DFT results

Compound, Symmetry, Method, Result, experimental value
TlSeH, P4/nmm, r2SCAN, mass density 6.40 g/cm³; energy relative to the most stable decomposition products 60 meV/atom; cohesive energy 2.51 eV/atom, -
osarsite (OsAsS), P21/c, r2SCAN, mass density 10.03 g/cm³; energy relative to the most stable decomposition products -50 meV/atom; cohesive energy 5.09 eV/atom, "density = 10.07 g/cm³ (arsenopyrite type, 298 K, X-ray density)"
NaBaHg2F5, I4/mcm, r2SCAN+rVV10, mass density 7.78 g/cm³; energy relative to the most stable decomposition products 135 meV/atom; cohesive energy 3.58 eV/atom, -
ScNb2B2, P4/mbm, r2SCAN, mass density 6.41 g/cm³; energy relative to the most stable decomposition products 198 meV/atom; cohesive energy 6.34 eV/atom; D(EF) 0.76 per eV per atom, -
ZrNI, Ama2, r2SCAN+rVV10, mass density 5.08 g/cm³; energy relative to the most stable decomposition products 9 meV/atom; cohesive energy 5.73 eV/atom, "ZrNI (FeOCl type, Pmmn): density = 5.31 g/cm³ (X-ray density, X-ray powder diffraction)"
PbCl2, P-62m, r2SCAN+rVV10, mass density 6.15 g/cm³; cohesive energy 3.35 eV/atom, "PbCl2 (Pnma): cohesive energy = 2.7 eV per atom; PbCl2 (cotunnite, Pnma): density = 5.8 g/cm³ (specific gravity)"
SrMgAsF, P4/nmm, r2SCAN, mass density 4.11 g/cm³; energy relative to the most stable decomposition products 19 meV/atom; cohesive energy 4.11 eV/atom, -
Li4O(SO4), F-43m, r2SCAN+D4, mass density 1.99 g/cm³; energy relative to the most stable decomposition products 80 meV/atom, -
LiMg3Au4Ge4, P-43m, r2SCAN, mass density 8.27 g/cm³; energy relative to the most stable decomposition products 63 meV/atom; cohesive energy 3.33 eV/atom; D(EF) 0.35 per eV per atom, -
KBF4, Cmcm, r2SCAN+rVV10, mass density 2.31 g/cm³; energy relative to the most stable decomposition products 33 meV/atom; cohesive energy 5.05 eV/atom, "KBF4 (orthorhombic, Pnma): density = 2.498 g/cm³ (293 K)"
Cs2SnAs2, Ibam, r2SCAN+rVV10, mass density 4.52 g/cm³; energy relative to the most stable decomposition products -42 meV/atom; cohesive energy 2.83 eV/atom, -
KTl3F4, P4mm, vdW-DF-cx, mass density 7.25 g/cm³; energy relative to the most stable decomposition products 17 meV/atom, -
CaCo2PtO6, Cmmm, r2SCAN, mass density 7.31 g/cm³; energy relative to the most stable decomposition products 83 meV/atom; cohesive energy 4.91 eV/atom; D(EF) 0.35 per eV per atom, -
PbSnS2, Pmc21, rev-vdW-DF2, mass density 6.26 g/cm³; energy relative to the most stable decomposition products 22 meV/atom, "PbSnS2 (teallite, Pnma): density = 6.36 g/cm³ (measured on mineral)"
Zn4BAsO4, I-4, r2SCAN, mass density 5.78 g/cm³; energy relative to the most stable decomposition products 201 meV/atom; cohesive energy 3.97 eV/atom, -
Cs3CuAu2As2, C2/m, r2SCAN, mass density 6.43 g/cm³; energy relative to the most stable decomposition products -2 meV/atom; cohesive energy 2.85 eV/atom, -